Calculated properties

Task: estimate the DFT-r2SCAN result for a metal with a share of the trapped electrons at an O vacancy holding one H (charge -1; with two electrons trapped on metals) in amorphous InGaZnO4 of low density (5.24 g/cm³) (remark: such values missed their lab check, which had only other elements; a learned potential made the glass; some sites may ionize in a larger cell; some sites include a lasting rearrangement of the glass; most sites are probably less stable than at charge +1).
Answer: absolute value of C_Q(¹¹⁵In), averaged over 28 In-occupied sites 294 MHz, ¹¹⁵In quadrupole coupling e²qQ/h (C_Q), smallest magnitude among 28 sites occupied by In 132 MHz, ¹¹⁵In quadrupole coupling e²qQ/h (C_Q), largest magnitude among 28 sites occupied by In 542 MHz, ¹¹⁵In NQCC (C_Q) magnitude scatter (1σ, N = 28 In sites) 95 MHz and average magnitude of C_Q = e²qQ/h for ¹¹⁵In over the 12 sites with In–O coordination number 4 312 MHz

Task: estimate the HSE06 on r²SCAN geometries result for a metal with a share of the trapped electrons at interstitial H (charge -1; with two electrons trapped on metals) in amorphous In-Zn-O with In:Zn = 2:1 (remark: such values missed their lab check, which had only other elements; a learned potential made the glass; most sites may ionize in a larger cell; some sites aren't minima in HSE06; most sites include a lasting rearrangement of the glass; most sites are probably less stable than at charge +1).
Answer: average magnitude of C_Q = e²qQ/h for ¹¹⁵In over the 7 sites with In–O coordination number 5 176 MHz